3C-SiC (F-43m), Co on Si's site, 3C polytype, charge -1, spin 2, about D2d symmetry, nucleus: C with 4 Si at 1.88 to 1.89 Å, 3.61 Å from the atom with the most spin, mean of 8 alike
functional: r²SCAN on HSE06 geometries
remark: in a test radical the isotropic part was over 25% off the all-electron value
¹³C isotropic hyperfine parameter a_iso: -0.23 MHz
¹³C anisotropic hyperfine parameter b (A∥ = a + 2b): 0.27 MHz

cubic C (Fd-3m), technetium at a substitutional site (Tc_C), charge 0, spin 1/2, about D2d symmetry, nucleus: C with 4 C at 1.52 to 1.55 Å, 3.92 Å from the atom with the most spin, mean of 4 alike
functional: DD-PBE0 on HSE06 geometries
¹³C isotropic hyperfine parameter a_iso: 3.74 MHz
¹³C anisotropic hyperfine parameter b (A∥ = a + 2b): 0.74 MHz
net unpaired spin inside the atomic Voronoi polyhedron: 0.004 electrons